{"compound": "Ca2La2Ir", "space_group": "P4/mmm", "method": "PBEsol", "N(E) within ~0.2 eV of E_F [states/eV per atom]": 0.814, "G_Hill [GPa]": 20.43, "VRH-averaged elastic modulus E [GPa]": 52.98, "elastic modulus C11 [GPa]": 98.06, "elastic modulus C12 [GPa]": 29.54, "elastic modulus C13 [GPa]": 19.94}